First-principles data

When an In atom (with a share of the trapped electrons; neighbours O at 2.15, 2.17, 2.18, 2.22 and 2.29 Å; nearest metal In at 2.94 Å; 1.89 Å from the defect) at an O vacancy with one H 2.5 Å away (charge -1; as H on metal; the missing O was bonded to 2 In and 2 Zn; the metals nearest to the vacant site are In at 1.6 Å, In at 1.9 Å, In at 2.5 Å, Zn at 2.5 Å and Zn at 2.8 Å) in a-InGaZnO (In:Ga:Zn = 5:1:6) is calculated with DFT-r2SCAN (remark: a learned potential made the glass; it may ionize in a larger cell; metals trap two of the electrons, and in HSE06 such forms are almost never as stable as charge +1; includes a lasting rearrangement of the glass), the gain of s electrons in the atom's sphere (relative to the same atom without the defect) is 0.06.
When Mo(C6H6)(CO)3 adsorbed on Mo(110) precovered with 9.1 NH per nm² (1.75 nm² cell) is calculated with r²SCAN+rVV10//rev-vdW-DF2 (remark: the same calculation in rev-vdW-DF2 missed its lab check on clean surfaces; the layer rearranges into a lower form than its reference; it may split as it lands), the change in adsorption energy from the clean surface (positive if weaker) is 1.55 eV.
We ran DFT-r2SCAN on an yttrium-on-gallium substitution paired with a vacancy on the gallium sublattice in zinc-blende GaP (F-43m) (in the lowest form on its migration path) (remark: not checked against measurements) and found that its lowest principal value of the elastic dipole (positive if it expands the crystal) (charge -3, Fermi level at the valence band top) is -5.2 eV, its middle principal value of the elastic dipole (positive if it expands the crystal) (charge -3, Fermi level at the valence band top) is 4.3 eV and its highest principal value of the elastic dipole (positive if it expands the crystal) (charge -3, Fermi level at the valence band top) is 6.2 eV.
When CH2CH_ads on rhodium (100) is calculated with rev-vdW-DF2, the shortest bond from adsorbate C to surface Rh is 2.04 Å, the shortest bond from adsorbate H to surface Rh is 1.81 Å, the longest C-H bond length within the adsorbate is 1.20 Å and the C-C bond length within the adsorbate is 1.46 Å.